First-principles data

the Σ17 (410)[001] symmetric tilt grain boundary in fcc Cu was studied in r²SCAN, where its minimum Cu-Cu distance equals 2.31 Å.